* bare, unpassivated (110) RuAl, surface Al atom (bonded to 6 Ru and 2 Al, and to Hf of the adsorbate; 0.3 Å below the adsorbate-free surface's top heavy atom) beside intact adsorbed HfCl4, coverage 1.00 per nm²: RPBE ΔSCF on r²SCAN+rVV10 geometries (remark: its lab check passed, but had no case like this; at best metastable, as a reacted form is lower) aluminum 2p3/2 core-electron binding energy shift (ΔCEBE) from the same level in the substrate -0.42 eV
* methylated amorphous SiO2 (a model of SiOCH), with 2.8 Si-CH3 and 1.4 OH per nm², reaction O-H* + TiBr4 → O-TiBr3* + HBr, 1.45 nm² cell, gas at 10 Pa: transition-state theory on r²SCAN+rVV10 (remark: this method missed its lab check on sticking probabilities; one patch of a glass that a learned potential made; the slab may have a lower form) log₁₀ of the net reaction rate per surface site (s⁻¹) at 150 °C, side reactions ignored 0.3, log₁₀ of the net reaction rate per surface site (s⁻¹) at 250 °C, side reactions ignored 0.1, log₁₀ of the net reaction rate per surface site (s⁻¹) at 350 °C, side reactions ignored 0.0, log₁₀ of the net reaction rate per surface site (s⁻¹) at 450 °C, side reactions ignored -0.1
* w-GaN:La with La at 8.33% of cation sites, (0001) film at -1% biaxial strain, one quasi-random Ga44La4N48 cell: r²SCAN+rVV10 (remark: not checked against measurements) basal-plane static dielectric constant at fixed strain 10.88, εzz (static, z ∥ c) at constant strain 12.30
* two-atom system of uncharged Be and Tc in free space, lowest electronic state found, classical scattering by the repulsive part of the potential, by centre-of-mass energy: scalar-relativistic CCSD(T) (remark: not checked against measurements) momentum-transfer cross section at 100 eV 2.18 Å², momentum-transfer cross section at 300 eV 1.20 Å², momentum-transfer cross section at 1000 eV 0.534 Å², momentum-transfer cross section at 3000 eV 0.220 Å²
* additional Cu atom in organosilicate glass (SiCOH) with a 25% fraction of CH2 bridging groups, charge +2, Fermi level at mid-gap, mean over cells' lowest sites: PBEsol on r²SCAN geometries (remark: not checked against measurements; the glass is a bond-switching model; an electronic state is unsure) solution energy relative to bulk Cu 6.02 eV, E_sol (ref. free Cu atom) 1.94 eV
* gas-phase reaction [BH2(NEt2)]2 → 2 BH2(NEt2): a collision-limit estimate on ωB97M-V//PBE0-D3(BJ) (remark: not checked against measurements) log10 of an upper bound on the high-pressure rate constant in s⁻¹ at 200 °C 11.7
* electron-induced loss of a singly charged chlorine cation from gas-phase GeF2Cl leaving neutral GeF2 and 2 free electrons: r²SCAN-D4//ωB97X-D3(BJ) (remark: not checked against measurements) 0 K thermochemical threshold energy 14.89 eV
* Ba-substituted perovskite SrTiO3 (4 Ba on Sr sites per 8 formula units), one quasi-random cell, (001) film at -3% biaxial strain, space group P42mc: PBEsol (remark: not checked against measurements; for one orientation of the dopants) lowest non-acoustic phonon frequency at the gamma point (40-atom cell, LO-TO splitting omitted) 82 cm-1, highest Γ-point optical phonon frequency (40-atom cell, without LO-TO splitting) 833 cm-1
* gas-phase reaction Si3H8 + NH3 → SiH2(SiH3)(NH2) + SiH4: PBE0-D3(BJ) (remark: not checked against measurements) molar enthalpy of reaction, Δ_rH_m, at 298 K -20.4 kJ mol⁻¹, entropy of reaction at 298 K and 1 bar 0 J/(mol K)
* diamond (C), Hf on a lattice site: r²SCAN number of unpaired spins in charge state +1 1, number of unpaired spins in charge state 0 0.0, number of unpaired spins in charge state -1 1, m_loc(Hf), q = +1, PAW-sphere projection 0.28 Bohr magnetons, m_loc(Hf), q = -1, PAW-sphere projection 0.46 Bohr magnetons
* one Ta atom on a free-standing trigonal-prismatic (1H) MoS2 monolayer missing one S atom from its upper face, where it lands from above: r²SCAN+rVV10 (remark: this method missed its lab check) vertical displacement from the sheet midplane, upward positive 1.93 Å
* Si(110) slab with one H adsorbed on each Si atom of the top layer, reaction Si-H* + Si2H6 → Si-SiH2(SiH3)* + H2, 1.25 nm² cell: HSE06-D3(BJ)//r²SCAN+rVV10 (remark: not checked against measurements) ΔE, separated reactants → adsorbed products -0.42 eV, net reaction energy with reactants and products at infinite separation -0.36 eV, product desorption energy 0.06 eV
* substitutional F on the O site in amorphous In-Ga-O (In:Ga = 1:5), mean over sites: DD-PBE0 (remark: a learned potential made the glass; not checked against measurements; some of its traps are shallow in r2SCAN, and may ionise in a larger cell) (+1/−1) transition level below the conduction band 0.07 eV
* process SbH2(SiH3)(g) + e⁻ → SbH(SiH3)⁺(g, rearranged) + H(g) + 2e⁻: PBE0-D3(BJ)//ωB97X-D3(BJ) (remark: not checked against measurements) 0 K thermochemical threshold energy 10.80 eV
* gaseous HfCl2Br⁺, singlet, cation of: bromodichlorohafnium: ωB97X-D3(BJ) vibrational wavenumber in the harmonic approximation (mode 1 out of 6, lowest first) 67 cm-1, vibrational wavenumber in the harmonic approximation (mode 2 out of 6, lowest first) 89 cm-1, vibrational wavenumber in the harmonic approximation (mode 3 out of 6, lowest first) 106 cm-1, vibrational wavenumber in the harmonic approximation (mode 4 out of 6, lowest first) 313 cm-1, vibrational wavenumber in the harmonic approximation (mode 5 out of 6, lowest first) 446 cm-1, vibrational wavenumber in the harmonic approximation (mode 6 out of 6, lowest first) 452 cm-1
* In2O3 in the amorphous phase, O atom (bonded to 4 In at 2.14 to 2.32 Å), defect-free, quenched sample 2: HSE06 on r²SCAN geometries (remark: such values missed their lab check; a learned potential made the glass; the sign means little, as η is near 1) nuclear quadrupole coupling constant C_Q of ¹⁷O 1.69 MHz
* 4H-SiC, Ir at an interstitial site, in its lowest form at each charge: HSE06 (remark: not checked against measurements) P_min (q = 0), lowest principal value of the elastic dipole tensor Pij (P > 0 for expansion) 25.1 eV, P2 (q = 0), elastic dipole tensor eigenvalue with P1 ≤ P2 ≤ P3 (positive for expansion) 28.5 eV, highest principal component of the elastic dipole tensor, P_max (charge state 0, positive for expansion of the host) 37.5 eV
* polar dissociation of an isolated TaF(NH2) molecule to Ta(NH2)⁺ and F⁻ by electron impact: B2GP-PLYP-D3(BJ)//ωB97X-D3(BJ) (remark: not checked against measurements; a ground state's spin is unsure; spin-contaminated) 0 K thermochemical threshold energy 10.07 eV
* polar orthorhombic (Pca21) HfO2 with Er on 6.25% of the cation sites and compensating vacancies on 1.56% of the O sites, (001) film at -2% biaxial strain, one quasi-random Hf30Er2O63 cell: LDA (remark: not checked against measurements) lattice parameter a 5.089 Å, lattice parameter b 4.891 Å, cell length c 5.098 Å
* cleavage of the Si–N bond of the silicon nitride cluster model SiF3-NH2 by HF in aqueous solution, 3 further explicit waters, etchant at 1 mol/L, associative path: ωB97M-V/SMD//B3LYP-D4 (remark: this method missed its lab check) Gibbs energy of the fourth transition state relative to the separated reactants (Si-N breaks and 3 H transfers, 25 °C) -6.6 kJ/mol, product-complex free energy at 25 °C, referenced to the free reactants -94.4 kJ mol⁻¹
* thermal atomic layer deposition of Rh on Rh(111) using [RhCl(PF3)2]2 and SiH4, doses: 10 Pa for 2 s then 100 Pa for 10 s, with 5 s purges: a mean-field microkinetic model on rev-vdW-DF2 (worse than guessing on published processes) (remark: this model missed its lab check; some by-products' volatility is assumed; by-products leave only because the model's crowding weakens their binding; unlimited, CVD-like growth from an endless supply of gas, with solid Rh2P favoured) net per-cycle Rh growth at 300 °C 31 atoms/nm², net per-cycle Rh growth at 400 °C 47 atoms/nm²
* solid W(C10H9)(allyl)(CO)2 (C10H9 has SMILES Cc1cc2cccc[c-]2c1), molecular crystal, space group P21/c, 4 formula units per primitive cell, hypothetical packing copied from the Mo analogue: r²SCAN+rVV10//rev-vdW-DF2 (remark: the same calculation in rev-vdW-DF2 missed its lab check on differences between like compounds) electronic sublimation energy (no vibrational corrections) 121.6 kJ mol⁻¹, ΔH_subl at 298 K (est., static energy less 2RT) 116.7 kJ mol⁻¹
* SiHF2* → SiF2* + H* on the Si-terminated CoSi2(111) surface: RPBE//rev-vdW-DF2 (remark: not checked against measurements) ΔEr (each adsorbed species calculated separately) -0.15 eV
* polar dissociation InOF + e⁻ → F⁻ + InO⁺ (weakly associated fragments) + e⁻ in the gas phase: ωB97M-V//ωB97X-D3(BJ) (remark: not checked against measurements) 0 K thermochemical threshold energy 9.45 eV